Calculated properties

SevenNet-0 (machine-learned potential) gives LaSc3N4 (P-6m2) an enthalpy of formation of -1.58 eV per atom. MACE-MPA-0 (machine-learned potential) predicts that the nickel zinc telluride NiZnTe (P4/nmm) has an enthalpy of formation of -0.11 eV per atom. r²SCAN+D3(BJ) predicts that Rh3P3I5F (P31m) has an enthalpy of formation of -0.66 eV per atom. HSE06 hybrid DFT gives the titanium niobium carbide TiNb3C4 (Pm-3m) an enthalpy of formation of -0.78 eV per atom. GAM predicts that ordered In0.5Al0.25Ga0.25Se (C2) (remark: doubtful: it relaxed to a cell whose proportions differ from the given one's by over 8%) has an enthalpy of formation of -0.39 eV per atom. DFT (PBEsol) gives the lanthanum rhodium germanide LaRhGe3 (I4mm) an enthalpy of formation of -0.82 eV per atom. DFT (PBEsol) predicts that ordered W0.5Mo0.5Si1.75Ge0.25 (I4mm) has an enthalpy of formation of -0.47 eV per atom. HSE06 hybrid DFT predicts that Ge3SeTe2 (C2/c) (remark: doubtful: it includes the strain energy of another functional's geometry) has an enthalpy of formation of -0.05 eV per atom. HSE06 hybrid DFT gives Al3NPAs (P3m1) an enthalpy of formation of -0.57 eV per atom. SG4 predicts that intermetallic Y3Pd2Cu (P4/mmm) has an enthalpy of formation of -0.62 eV per atom. DFT-LDA gives Y2SiSe (P4/mmm) an enthalpy of formation of -1.42 eV per atom. PET-OMAD-S (machine-learned potential) gives the niobium titanium tungsten silicide NbTiWSi6 (P2) an enthalpy of formation of -0.58 eV per atom.